Computed values

MoOCl4/α-Al2O3(0001) (clean surface), coverage 0.73 per nm², intact by r2SCAN+rVV10 (remark: partly dissociated, with a bond stretched by over 18%; a bond of the surface opens) -> net Bader charge of the adsorbate -0.72 e, E_vac(after adsorption) − E_vac(before adsorption) 0.40 eV